DFT results

| Crystal | Space group | Functional | net magnetization [Bohr magnetons per atom] |
|---|---|---|---|
| Be4C5W3 | P-6m2, #187 | DFT (r2SCAN) | 0.00 |